{"compound": "Ca6MgCd3In2", "space_group": "I4mm", "method": "PBEsol", "density of states within about 0.4 eV of the Fermi level [states/eV per atom]": 0.593, "shear modulus (Hill average) [GPa]": 25.89, "Young's modulus (Hill average) [GPa]": 62.26, "elastic constant C11 [GPa]": 76.06, "elastic constant C12 [GPa]": 3.49, "elastic constant C13 [GPa]": 25.19}
{"compound": "tetragonal TaPt", "space_group": "No. 129", "method": "r2SCAN", "elastic constant C13 [GPa]": 189.1, "elastic constant C33 [GPa]": 354.0, "elastic constant C44 [GPa]": 130.2, "Poisson's ratio (Hill average)": 0.336}
{"compound": "triclinic RbSnGaF6", "space_group": "No. 1", "method": "r2SCAN", "remark": "doubtful; without LO-TO splitting", "top optical phonon [cm⁻¹]": 571}
{"compound": "orthorhombic ordered Ga0.8Al0.2Sb", "space_group": "No. 44", "method": "PET-OMat-S (machine-learned potential)", "remark": "without LO-TO splitting", "top optical phonon [cm⁻¹]": 308}
{"compound": "GeSi4", "space_group": "I-4m2", "system": "at 0.5 GPa", "method": "LDA", "volume [Å³ per atom]": 19.9}
{"compound": "orthorhombic BeCdSSe", "space_group": "No. 25", "method": "LDA", "volume [Å³ per atom]": 19.8}
{"compound": "trigonal Mg2Zn4Se5Te", "space_group": "No. 143", "method": "PET-MAD-S 1.6 (machine-learned potential)", "volume [Å³ per atom]": 24.9}
{"compound": "monoclinic ordered Zr1.5Ti0.5PTe2", "space_group": "No. 6", "method": "rev-vdW-DF2", "density of states within about 0.2 eV of the Fermi level [states/eV per atom]": 0.437}
{"compound": "As3SbSe2Te4", "space_group": "R3m", "method": "SevenNet-l3i5+D3(BJ) (machine-learned potential)", "volume [Å³ per atom]": 25.7}
{"compound": "hexagonal Ta2GeC", "space_group": "No. 194", "method": "LDA", "energy of formation [eV per atom]": -0.58}
{"compound": "epsilon-Cu3Sn", "space_group": "Pmmn", "system": "+0.8% biaxial strain in the (001) plane", "method": "PBEsol", "lowest optical phonon at the zone centre (negative if imaginary) [cm⁻¹]": 94.04}
{"compound": "trigonal KRhS2", "space_group": "No. 164", "method": "r2SCAN+D3(BJ)-ATM", "energy of formation [eV per atom]": -1.02}